Computed values

crystal  symmetry  case  theory  remark  result
interstitial H atom beneath the NiAl(100) surface with Al termination  -  the most weakly bound atom of an adsorbed layer of 10.6 H atoms/nm² (7 per cell), with the others left on the surface, most stable site 2.15 to 4.3 Å deep  rev-vdW-DF2  -  height of H above the clean surface's top atoms -4.29 Å; distance from H to the nearest Ni 1.61 Å; distance from H to the nearest other H of the layer 5.53 Å; Bader charge of H -0.60 e
ordered Hf₀.₅Zr₀.₅O₂  #7  H at an interstitial site neighboring La on the Hf site (Hᵢ–La_Hf), polar orthorhombic phase, Hf and Zr in alternate (001) planes, charge -1, spin 1/2, about C1 symmetry, nucleus: Zr with 7 O at 2.07 to 2.30 Å, with the most spin  HSE06  hardly checked against measurements for such a metal; this charge is never the stable one; much of the isotropic part may be the PAW potential's error; the isotropic part is numerically unsure by about 3 MHz; the orbital term is left out, and may be large; the isotropic part lacks core polarization  principal ⁹¹Zr hyperfine value (smallest in size) -14.3 MHz; principal ⁹¹Zr hyperfine value (middle in size) 32.8 MHz; principal ⁹¹Zr hyperfine value (largest in size) 36.4 MHz
IrAl  #221  Sc diffusing by the vacancy mechanism, on Al's site, paired with a vacancy of Al  r2SCAN  not checked against measurements; the ideal crystal is unstable in this method  solute-vacancy binding energy (positive if they attract) 0.02 eV
unmodified aluminum (111)  -  ordered monolayer of the phosphonic acid C12H27O3P (R-PO(OH)2 → RPO3* + H2, R = dodecyl), 4.84 molecules per nm², 1 per cell  BEEF-vdW on rev-vdW-DF2 geometries  this kind of calculation missed its lab check; such changes were mostly too negative; a thicker slab binds a little more weakly; the molecules pull a cation off the surface, and may etch it  change in work function on coating -1.74 eV
bare β-Si3N4(10-10)  -  Hf atom (in C6H17HfN3; bonded to 3 N, and to 2 N of the surface) of reacted Hf(NMe2)4 (split into C6H17HfN3 (on N and Si), H (on N) and C2H6N (on Si)), coverage 0.76 per nm²  HSE06 ΔSCF on r2SCAN+rVV10 geometries  its lab check passed, but had no case like this; its calibration, in a metal, may not carry over; other products may be lower; less sure, as electrons probably drifted into a level that the hole pulls down; less sure for a transition metal in a compound  core-level Hf 4f7/2 binding energy (from the vacuum level of the adsorbate-free surface, calibrated to one measured line) 22.12 eV
amorphous gallium zinc oxide with an atomic Ga:Zn ratio of 2:1  -  O atom (neighbours Ga at 1.90 Å (which has 4 O), Ga at 1.90 Å (4 O), Ga at 2.01 Å (5 O), Zn at 2.22 Å (5 O); 2.72 Å from the defect) at an O vacancy (charge +2; the missing O was bonded to 2 Ga and 1 Zn; nearest metals Zn at 2.4 Å, Ga at 2.5 Å, Ga at 2.8 Å, Ga at 2.9 Å and Zn at 3.3 Å), 1 eV broadening, energy scale calibrated to ZnO's measured peak  r2SCAN with a full core hole  not checked against measurements; a learned potential made the glass  peak cross-section of the O K-edge absorption (1st of 4 peaks) 1.20 Mb; peak cross-section of the O K-edge absorption (2nd of 4 peaks) 0.93 Mb; peak cross-section of the O K-edge absorption (3rd of 4 peaks) 0.90 Mb; peak cross-section of the O K-edge absorption (4th of 4 peaks) 0.54 Mb
rearranged form of fluorinated α-Al2O3(1-102), with terminal F and bridging F, after replacing 4.9 O per nm² by 2 F each  -  reaction O(surface) + 2 HF(g) → 2 F(surface) + H2O(g), 1.22 nm² cell  HSE06//r2SCAN+rVV10  not checked against measurements; a rebuilt layer, which a real surface needn't reach  mean reaction energy (from zero up to this coverage) -1.43 eV; mean reaction energy (from 3.3 per nm² up to this coverage) -1.29 eV
amorphous Ga2O3  -  Ga atom (bonded to 5 O at 1.86 to 2.01 Å), defect-free, quenched sample 5  r2SCAN with semicore states  such values missed their lab check; a learned potential made the glass  quadrupole coupling C_Q of ⁷¹Ga 19.4 MHz
w-AlN  -  O on the N site neighboring O on the N site (O_N–O_N), charge +1, spin 1/2, about Cs symmetry  PBEsol on HSE06 geometries  this charge is never the stable one  net spin on all the Al atoms 0.56 electrons; net spin on all the N atoms 0.26 electrons; net spin on all the O atoms 0.18 electrons
HfN  #225  He at an interstitial site (Heᵢ), under 1 bar of He, if no compound forms  RPBE on rescaled r2SCAN geometries  not checked against measurements  log10 of the solubility in He atoms per host atom (100 °C) -68.1; log10 of the solubility in He atoms per host atom (400 °C) -40.7; log10 of the solubility in He atoms per host atom (800 °C) -28.0
c-BAs  -  H at an interstitial site neighboring Si on the As site (Hᵢ–Si_As), in its lowest form at each charge  HSE06  not checked against measurements  change in formation energy at a hydrostatic volume change of -1.5% (charge 0) 59 meV; change in formation energy at a hydrostatic volume change of +1.5% (charge 0) -61 meV; change in formation energy at -2% biaxial strain in the (001) plane in the most favourable orientation (charge 0) 90 meV; change in formation energy at -1% strain under uniaxial stress along [110] in the most favourable orientation (charge 0) 7 meV; change in formation energy at +1% strain under uniaxial stress along [110] in the most favourable orientation (charge 0) -61 meV
CoSi₂  #225  migration of the O interstitial, at the highest saddle for diffusion in three dimensions, O next to 2 Si and 1 Co, host Co displaced off the lattice sites  r2SCAN  -  vibrational energy ħω of O in the fixed host (lowest of three modes) 32 meV; vibrational energy ħω of O in the fixed host (middle of three modes) 75 meV; vibrational energy ħω of O in the fixed host (highest of three modes) 78 meV
H-precovered Ru(0001) (11.8 H per nm²) with adsorbed RuCl₄  -  1.02 nm² cell  rev-vdW-DF2  -  net Bader charge on the adsorbate -0.99 e; work function change on adsorption 0.02 eV; highest harmonic wavenumber of the adsorbate 318 cm-1
first intermediate in the aqueous cleavage of the Si-N bond of SiF2-NH in the ring SiF2NH(SiH2NH)3 (a cluster model of silicon nitride) by OH⁻  -  3 further explicit waters, etchant at 1 mol/L, associative path; at this point: adduct  B3LYP-D4/C-PCM  -  Si-N distance (bond to the leaving group) 1.723 Å; Si-O distance (new bond) 1.888 Å; angle between the new bond and the bond to the leaving group 92 degrees
ZrN  #225  in tension along [211], other stresses relaxed  r2SCAN  -  distance between the Zr-N neighbours that the load stretches most (at 12.5% tensile strain) 2.476 Å; distance between the Zr-N neighbours that the load stretches most (at 15% tensile strain) 2.530 Å; distance between the Zr-N neighbours that the load stretches most (at 16% tensile strain) 2.555 Å; distance between the Zr-N neighbours that the load stretches most (at 17.5% tensile strain) 2.592 Å; distance between the Zr-N neighbours that the load stretches most (at 20% tensile strain) 2.661 Å
Zr  #194  substitutional Zn (Zn_Zr)  RPBE on r2SCAN geometries  not checked against measurements  solution energy (against bulk Zn) -0.16 eV